Compound	Symmetry	Case	Method	Remark	Result
In5GaN5Sb	P3m1	neutral N-site vacancy (site 4 of 5), 36-atom supercell	PBEsol	-	N(E) within ~0.4 eV of EF 0.172 states/eV per atom
6R-tantalum diselenide	R3m	Cr atom occupying a Ta lattice site (site 1 of 2), site fraction 1/8	r2SCAN+rVV10	doubtful: the cells may differ in a second way, such as a distortion that only some of them made, so their differences needn't come from the stated change	N(E) within ~0.4 eV of EF 0.438 states/eV per atom
BaBi4O6Br2	I4/mmm	neutral native O interstitial, 26-atom supercell	HISS	-	N(E) within ~0.4 eV of EF 0.013 states/eV per atom
CoIn	P6/mmm	-	SOGGA	-	N(E) within ~0.4 eV of EF 1.107 states/eV per atom; spin polarisation near the Fermi level -59.66 %; largest atomic spin magnetic moment 0.927 Bohr magnetons
NbWS2Se2	Cm	Cl atom occupying a S lattice site (site 3 of 4), site fraction 1/8	r2SCAN+D3(BJ)	doubtful: the average over energy may be far from the value at the Fermi level itself, and can even change the other way	N(E) within ~0.4 eV of EF 0.349 states/eV per atom
NpOs2Si2	I4/mmm	Cu atom occupying an Os lattice site, site fraction 1/10	LDA	-	N(E) within ~0.4 eV of EF 1.684 states/eV per atom; spin polarisation near the Fermi level 66.22 %; net magnetic moment of the simulation cell (spin only) 17.06 Bohr magnetons; largest atomic spin magnetic moment 3.274 Bohr magnetons
WSiGe	Amm2	-	PBEsol	-	N(E) within ~0.4 eV of EF 0.371 states/eV per atom
Heusler TaCo2Al	-	Sb atom occupying a Co lattice site, site fraction 1/16	OFR2	-	N(E) within ~0.4 eV of EF 0.458 states/eV per atom; spin polarisation near the Fermi level -7.21 %; net magnetic moment of the simulation cell (spin only) 17.43 Bohr magnetons; largest atomic spin magnetic moment 1.199 Bohr magnetons